r2SCAN+rVV10 run on Pa2PbO6 (space group P-31m), (0001) facet finished: surface energy = 0.38 J/m²
r2SCAN run on NiFeP (space group P4/nmm), (1 1 1) facet finished: surface energy = 1.43 J/m²
r2SCAN run on GaZn2AgO4 (space group I-42m), (1 1 2) facet finished: surface energy = 1.14 J/m²
r2SCAN+D4 run on neodymium tritelluride (NdTe3) (space group P21/m), (1 0 -3) facet finished: surface energy = 0.25 J/m²